DFT results

At the DFT-HSE06 level, interstitial O in amorphous Ga-Zn oxide (Ga:Zn = 5:1) (at a site where it rests at charge 0 as a peroxide ion, with O bonded to Ga at 1.89 Å, and O bonded to Ga at 1.93 Å, Ga at 1.96 Å) (remark: a learned potential made the glass; not checked against measurements, and a related check on crystals missed; the RPA puts such levels lower in energy; one site in one model) shows a transition level (-2/0) below E_c of 1.31 eV.